First-principles data

Crystal; Space group; Theory; Average effective mass of holes [m_e]
tetragonal BaPr₂Sc₂O₇; No. 136; r2SCAN+rVV10, without spin-orbit coupling, averaged at 300 K, over all directions; 7.23
hexagonal GaCl₂F; No. 176; r2SCAN, averaged at 300 K, over all directions; 11.93
thortveitite-type indium pyrosilicate; -; r2SCAN+rVV10, averaged at 300 K; 5.39
triclinic Ga(OH)₂F; No. 2; r2SCAN, averaged at 300 K, over all directions; 5.73
orthorhombic neodymium aluminum oxide; No. 74; r2SCAN, without spin-orbit coupling, averaged at 300 K, over all directions; 1.75
B8 baria; -; r2SCAN, averaged at 300 K, over all directions; 1.67
triclinic Ag₃₂Cu₁₅Ge₂O₄(PO₄)₁₅; No. 1; r2SCAN, without spin-orbit coupling, averaged at 300 K, over all directions; 18.96
Cu2GaAlO4; P-3m1; r2SCAN, averaged at 300 K, over all directions; 3.19